Calculated properties

compound & system & functional & remark & result \\
\hline
Si(100)-(2×1), with one Cl on each dimer atom & etch step Cl2(g) → Cl (near the surface, with no covalent bond to it) + Cl (on a further Si), with none of the surface's bonds parted (the first reaction of Cl2 near the Si-Ge back bond of (*Ge)SiCl3; once the site has reacted with 2 Cl2; Ge in place of three of the site's Si neighbours), 1.18 nm² cell & transition-state theory on r²SCAN+rVV10 & this method missed its lab check on barriers; a higher saddle may lie on the way; another bond may react more easily; includes the strain of a crowded layer & log10 of the rate of crossing the barrier in s⁻¹ (from the gas at 1 Torr, per free site, 25 °C) -15.8; log10 of the rate of crossing the barrier in s⁻¹ (from the gas at 1 Torr, per free site, 250 °C) -7.9; log10 of the rate of crossing the barrier in s⁻¹ (from the gas at 1 Torr, per free site, 600 °C) -3.6; log10 of the rate constant of crossing the barrier in s⁻¹ (from the adsorbed state, 25 °C) -9.4; log10 of the rate constant of crossing the barrier in s⁻¹ (from the adsorbed state, 250 °C) -0.4 \\
α-cristobalite SiO2(101) with 4.9 single silanols per nm² & etch step (*NH)SiF3 + H2O(g) → *NH2 + SiF3(OH)(g) (H2O breaking the last Si-N back bond), 1.63 nm² cell & transition-state theory on rev-vdW-DF2//r²SCAN+rVV10 & r2SCAN+rVV10 missed its lab check on barriers & log10 of the rate of crossing the barrier in s⁻¹ (from the gas at 1 Torr, per free site, 250 °C) -3.5; log10 of the rate of crossing the barrier in s⁻¹ (from the gas at 1 Torr, per free site, 600 °C) -1.4; log10 of the rate constant of crossing the barrier in s⁻¹ (from the adsorbed state, 25 °C) -8.3; log10 of the rate constant of crossing the barrier in s⁻¹ (from the adsorbed state, 250 °C) 0.2; log10 of the rate constant of crossing the barrier in s⁻¹ (from the adsorbed state, 600 °C) 4.7 \\